DFT results

reaction ScCp2Cl* + Al* → ScCp2* + AlCl* on Al/Sc-terminated Al3Sc(111) by RPBE//rev-vdW-DF2 -> activation barrier from the separately adsorbed reactants 0.71 eV
GaN:Be,O (layered hexagonal, planarity enforced, Be = 8.33% of cations, O = 8.33% of anions), stress-free, one quasi-random Ga44Be4N44O4 cell by r2SCAN+rVV10 -> mean Bader charge of Ga 1.71 e, mean Bader charge of Be 1.75 e, mean Bader charge of N -1.74 e, mean Bader charge of O -1.47 e
fluorinated wurtzite ZnO(10-10), with 11.9 F per nm², reaction Zn* + 2 F* + 2 H2O(g) → Zn vacancy + Zn(OH)2(g) + 2 HF(g) at a top Zn atom (originally bonded to 4 F and 1 O), 1.34 nm² cell by ωB97M-V//r2SCAN+rVV10 (remark: r2SCAN+rVV10 missed its lab check on which materials etch; the surface is metastable, as it has a lower form) -> overall reaction energy per atom removed 3.31 eV
InGaZnO4 in a low-density amorphous state at 4.75 g/cm³, In atom (with a share of the trapped electrons; neighbours O at 2.08, 2.11, 2.14 and 2.15 Å; nearest metal In at 2.96 Å; 1.88 Å from the defect) at an O vacancy (charge 0; the missing O was bonded to 3 In; nearest metals In at 1.7 Å, In at 1.9 Å, In at 2.0 Å, Zn at 3.1 Å and Zn at 3.4 Å) by r2SCAN ΔSCF (remark: not checked against measurements; a learned potential made the glass) -> core-level In 3d binding-energy shift (relative to its element's mean in the defect-free film) -0.45 eV
single interstitial Ru atom in a-HfSiO4, charge 0, mean over cells' lowest sites by DD-PBE0 on r2SCAN geometries (remark: not checked against measurements; a learned potential made the glass) -> solution energy (against a free Ru atom) -1.77 eV
the gas-phase dissociative electron attachment e⁻ + C6F5 → C6F4⁻ (SMILES Fc1c#cc(F)c(F)c1F) + F, parent molecule: pentafluorophenyl radical by B2GP-PLYP-D3(BJ)//ωB97X-D3(BJ) (remark: not checked against measurements) -> thermochemical threshold energy at 0 K 1.60 eV
Al(CH3CH(CH2)CH3)Br on the Al-terminated Al3Ta(110) surface by rev-vdW-DF2 -> net Bader charge on the adsorbate -0.33 e, work function change on adsorption (one adsorbate per 1.4 nm²) -0.02 eV, highest harmonic wavenumber of the adsorbate 3001 cm-1
clean 2×1-reconstructed Si(001) surface, band of the antisymmetric stretch of H bonded to two Si (one mode per cell) at the reacting site after the step Si2H6(g) → Si2H5* + H* (at the two atoms of one dimer (bare Si and bare Ge)), 2.4 nm² cell by DFT-PBEsol (remark: not checked against measurements; the product may have lower forms) -> infrared intensity (per cell, field normal to the surface) 66 km/mol
H-saturated Si0.5Ge0.5(100)-(2×1) with one H per dimerized surface atom, band of the Si-Si stretch of Si bonded to three C and Si (mixed with the motion of the slab's own bonds; one mode per cell) at the reacting site after the step Si-H* + SiMe3(NMe2) → Si-SiMe3* + HNMe2, 1.2 nm² cell by DFT-PBEsol (remark: one random arrangement of the alloy; the product may have lower forms) -> harmonic wavenumber 429 cm-1
Y-substituted GaN in the zinc blende structure, with an Y cation site fraction of 8.33%, stress-free, one quasi-random Ga44Y4N48 cell by r2SCAN+rVV10 -> volume per cation site 23.57 Å³
Ir(cyclo-C(CHCH3)CHCHCHCH)* → Ir* + cyclo-C(CHCH3)CHCHCHCH* on Ir(211) by harmonic transition-state theory on RPBE//rev-vdW-DF2 (remark: the saddle has no imaginary mode on a rigid slab) -> log10 of the forward rate constant in s⁻¹ (200 °C) 0.1, log10 of the forward rate constant in s⁻¹ (300 °C) 2.3, log10 of the forward rate constant in s⁻¹ (400 °C) 3.9, log10 of the backward rate constant in s⁻¹ (300 °C, per site at unit coverages) 6.5
free-standing ZrO2 slab (parent phase: monoclinic P21/c, orientation: (111), cation layers: 4), bare by HSE06 on r2SCAN+rVV10 geometries (remark: this method missed its lab check; the k-mesh can miss a band edge) -> ionisation energy (from the bulk band edge, mean of both faces) 7.92 eV
isolated neutral Rh–Cd atom pair, lowest electronic state found, head-on collision, by centre-of-mass energy by scalar-relativistic CCSD(T) (remark: not checked against measurements) -> distance of closest approach (at 1 eV) 2.076 Å, distance of closest approach (at 3 eV) 1.942 Å, distance of closest approach (at 10 eV) 1.725 Å, distance of closest approach (at 30 eV) 1.482 Å, distance of closest approach (at 100 eV) 1.199 Å, distance of closest approach (at 300 eV) 0.942 Å
SrF2(111), reaction Sr* + 2 F* + 2 Al(CH3)3(g) → Sr vacancy + Sr(CH3)2(g) + 2 AlF(CH3)2(g) at a top Sr atom (originally bonded to 7 F), 1.29 nm² cell by ωB97M-V//r2SCAN+rVV10 (remark: r2SCAN+rVV10 missed its lab check on which materials etch) -> overall reaction energy per atom removed 8.15 eV
interface model of monoclinic HfO2(001) on a-SiO2, O atom (bonded to 1 Si at 1.63 Å and 2 Hf at 2.02 to 2.35 Å; 3.3 Å from the defect's centre; at the interface) at an O vacancy (charge -1; spin moment 1 μB; 0.2 Å into the monoclinic HfO2 from the interface) in a stack by r2SCAN ΔSCF on HSE06 geometries (remark: atoms' shifts narrowly missed their lab check; one small model of the interface; the mean of any spin-split line) -> core-level O 1s binding-energy shift (relative to the mean line inside the monoclinic HfO2 without the defect) 0.01 eV
C11b WSi2 with C substituted on Si sites at the (103)[010] symmetric tilt grain boundary, one solute atom per 1.00 nm² by DFT-r2SCAN (remark: not checked against measurements) -> Rice-Wang change in the work of separation per solute atom (negative if embrittling) (solute at its most stable site on either fracture surface) -1.10 eV, change in the work of separation per area (solute at its most stable site on either fracture surface) -0.18 J/m², free-surface segregation energy from a substitutional site in bulk WSi2 (negative if bound) (solute at its most stable site on either fracture surface) -2.44 eV
gas-phase dissociation ZnPh⁻ → Zn + Ph⁻ by ωB97M-V//ωB97X-D3(BJ) (remark: not checked against measurements) -> dissociation energy at 0 K 1.09 eV
gaseous Mo(iPr)Cl4, name: tetrachloro(isopropyl)molybdenum by ωB97M-V//ωB97X-D3(BJ) (remark: not checked against measurements) -> adiabatic ionization energy (the cation is rearranged) 7.42 eV
SF6 on unpassivated C54-TiSi2(001), coverage 0.64 per nm², reacted: split into SF3 (on Si) and 3 × F (on Ti), 3 S-F bonds opened by r2SCAN+rVV10 (remark: the thin slab distorts; the surface is metastable, as it has a lower form) -> net Bader charge on the adsorbate's original atoms -2.18 e, work function change on adsorption 1.24 eV
overall reaction MoBr4(g) + 2 CH3CH2OH(g) → Mo(s) + 2 CH3CHO(g) + 4 HBr(g) by r2SCAN+rVV10//rev-vdW-DF2 (remark: this method missed its lab check, putting depositions too far uphill) -> electronic reaction energy 3.28 eV, reaction free energy with each gas at 1 bar (200 °C) 0.82 eV, reaction free energy with each gas at 1 bar (300 °C) 0.42 eV, reaction free energy with each gas at 1 bar (400 °C) 0.02 eV
zinc-blende Zn0.67Mg0.33O doped with 4.17% Na on the cation sublattice and compensated by 2.08% vacancies on the O sublattice, stress-free, one quasi-random Zn30Mg16Na2O47 cell by HSE06 on r2SCAN+rVV10 geometries (remark: not checked against measurements) -> energy relative to the wurtzite phase 39.7 meV per formula unit
the aqueous cleavage of the Si-Ge bond of Si(GeH3)(OH)2-GeH3 (a cluster model of SiGe) by HF, 3 further explicit waters, etchant at 1 mol/L, associative path by r2SCAN-D4/SMD//B3LYP-D4 (remark: this method missed its lab check) -> Gibbs energy of the reactant complex relative to the separated reactants (25 °C) 15.3 kJ/mol, Gibbs energy of the first transition state relative to the separated reactants (Si-F forms and 2 H transfers, 25 °C) 45.7 kJ/mol, Gibbs energy of the first intermediate relative to the separated reactants (adduct, 25 °C) 40.5 kJ/mol, Gibbs energy of the second intermediate relative to the separated reactants (with the bond broken and a new group on the center, 25 °C) 28.5 kJ/mol, Gibbs energy of the product complex relative to the separated reactants (25 °C) -94.3 kJ/mol
C6H6* on Ru(10-15), 1.69 nm² cell by r2SCAN+rVV10//rev-vdW-DF2 (remark: not checked against measurements) -> mean adsorption energy per adsorbate (negative if bound) (0.6 per nm²) -2.88 eV, mean adsorption energy per adsorbate (negative if bound) (1.2 per nm²) -2.84 eV, mean adsorption energy per adsorbate (negative if bound) (1.8 per nm²) -2.76 eV, mean adsorption energy per adsorbate (negative if bound) (2.4 per nm²) -2.71 eV
decomposition of chemisorbed or physisorbed Ti(NH)F to surface-bound Ti(NH) and F on N/Ti-terminated TiN(100) by harmonic transition-state theory on RPBE//rev-vdW-DF2 -> log10 of the forward rate constant in s⁻¹ (200 °C) -8.6, log10 of the forward rate constant in s⁻¹ (300 °C) -4.8, log10 of the forward rate constant in s⁻¹ (400 °C) -2.2, log10 of the backward rate constant in s⁻¹ (300 °C, per site at unit coverages) 5.9
AlN(10-10), with one NH2 on each top Al and one H on each top N, surface N atom (bonded to H and Al, and to Hf of the adsorbate; accepting an H bond from N; level with the adsorbate-free surface's top heavy atom) beside the adsorbed product of the step N-H* + Hf(NEtMe)4 → N-Hf(NEtMe)3* + HNEtMe, coverage 1.08 per nm² by HSE06 ΔSCF on r2SCAN+rVV10 geometries (remark: its lab check passed, but had no case like this; the product may have lower forms) -> core-level N 1s binding energy (from the vacuum level of the adsorbate-free surface, calibrated to one measured line) 400.09 eV, core-level N 1s binding-energy shift (relative to the substrate's own line) -0.85 eV
bare (110)-oriented tantalum surface, surface Ta atom (bonded to 10 Ta, and to O and C of the adsorbate; level with the adsorbate-free surface's top heavy atom) beside reacted acetic acid (split into C2H3O (on Ta) and OH (on Ta)), coverage 0.81 per nm² by r2SCAN ΔSCF on r2SCAN+rVV10 geometries (remark: other products may be lower) -> core-level Ta 4f7/2 binding energy (from the Fermi level, calibrated to one measured line) 22.15 eV, core-level Ta 4f7/2 binding-energy shift (relative to the substrate's own line) 0.58 eV, initial-state part of the Ta 4f7/2 shift (relative to the substrate's own line) 0.62 eV, final-state (screening) part of the Ta 4f7/2 shift (relative to the substrate's own line) -0.04 eV
manganese cluster containing 2 atoms, supported on copper(111), lowest flat-lying form by r2SCAN+rVV10 -> shortest Mn-Mn distance within the cluster 2.84 Å, shortest distance to a surface Cu atom 2.50 Å, net Bader charge on the cluster 0.96 e, net Hirshfeld spin moment on the cluster 0.0 μB, adhesion energy against the free cluster frozen in this shape (positive if bound) 4.93 eV
OH-terminated amorphous SiO2 (4.1 OH nm⁻²), band of the antisymmetric Hf-Cl stretch of Cl bonded to Hf (mixed with the torsion of OH bonded to Si; one mode per cell) at the reacting site after the step O-H* + HfCl4 → O-HfCl3* + HCl, 1.5 nm² cell by r2SCAN+rVV10 (remark: one small patch, and a learned potential made the glass; the product may have lower forms) -> mean length of the stretching bonds 2.389 Å, Cartesian force constant between the bond's two atoms (along the bond) 10.0 eV/Å²
cyclo[CH(SiH3)CHCHCHCH]* → cyclo[CH(SiH2)CHCHCHCH]* + H* on Si-terminated tetragonal MoSi2(112) by r2SCAN+rVV10//rev-vdW-DF2 (remark: not checked against measurements; the surface itself rearranges) -> reaction energy (each species adsorbed separately) -0.92 eV
silicon dangling bond with two Si neighbors and one O neighbor, near the interface between Si(001) and SiO2, 1.2 Å into the Si from interface 1, total charge 0, reaction: Si• + H2O → Si-OH + H by RPBE (remark: one path at one site in one model; the released atom ends up bonded, not free; an end point may not be fully relaxed; more than one step, with one saddle converged; the path dips below its start; not checked against measurements) -> forward barrier 0.49 eV
As-doped 2H-WSe2 (P63/mmc, 6.25% of Se sites substituted, 2.0×10²¹ cm⁻³), bulk layered crystal, periodic array of neutral dopants, at the undoped r2SCAN+rVV10 lattice, no spin-orbit coupling by r2SCAN on r2SCAN+rVV10 geometries (remark: the same calculation in HSE06 missed its lab check; the sampled k-points may miss some valleys) -> optical effective mass of the holes 0.924 m_e, unscreened plasma energy 1.73 eV
elementary step CH3CH2CH3* + * → CH3CH2CH2* + H* on W(110) by r2SCAN+rVV10//rev-vdW-DF2 (remark: the same calculation in rev-vdW-DF2 missed its lab check) -> activation barrier from the adsorbed reactant 0.67 eV, energy of the transition state relative to the gas-phase reactant 0.20 eV